compound & symmetry & case & theory & remark & result \\
\hline
AlFeGe & #129 & - & r2SCAN & - & density of states within about 0.4 eV of the Fermi level 0.604 states/eV per atom \\
Al2CuIr & #225 & neutral antisite Ir on the Cu sublattice, 32 atoms/cell & HSE06 & - & density of states within about 0.4 eV of the Fermi level 0.259 states/eV per atom \\
Al5Rh4Nb & #123 & - & r2SCAN & - & density of states within about 0.4 eV of the Fermi level 0.326 states/eV per atom \\
Ti3Se5 & #2 & neutral missing Ti atom (site 4 of 4), 32 atoms/cell & HSE06 & - & density of states within about 0.4 eV of the Fermi level 0.294 states/eV per atom \\
Cu3Pd4Pt & #51 & neutral missing Pd atom (site 2 of 2), 32 atoms/cell & PBEsol & - & density of states within about 0.4 eV of the Fermi level 0.980 states/eV per atom \\
RuNb3 & #225 & substitutional Hf impurity at the Nb site (next to 8 Nb), 1-in-24 replacement & PBEsol & doubtful: the k-mesh, or the interpolation on it, may be too coarse & density of states within about 0.4 eV of the Fermi level 0.623 states/eV per atom \\
SnInLaCa & #216 & neutral antisite Ca on the Sn sublattice, 32 atoms/cell & vdW-DF3-opt1 & - & density of states within about 0.4 eV of the Fermi level 0.720 states/eV per atom \\
Al2NiCuRh2 & #42 & - & PBEsol & - & density of states within about 0.4 eV of the Fermi level 0.663 states/eV per atom; energy of mixing from RhCuAl and RhNiAl in the Fmmm structure 19.15 meV/atom \\
BaPdGa6 & P4/mmm & - & r2SCAN & - & density of states within about 0.4 eV of the Fermi level 0.297 states/eV per atom \\
Sn4SiGe5 & #8 & substitutional In impurity at the Sn site (site 2 of 4), 1-in-12 replacement & optB88-vdW & - & density of states within about 0.4 eV of the Fermi level 0.127 states/eV per atom \\
AlCoTi & #107 & neutral missing Co atom, 27 atoms/cell & PBEsol & - & density of states within about 0.4 eV of the Fermi level 0.946 states/eV per atom \\
AlGa3Zn3 & #148 & - & r2SCAN & - & density of states within about 0.4 eV of the Fermi level 0.268 states/eV per atom \\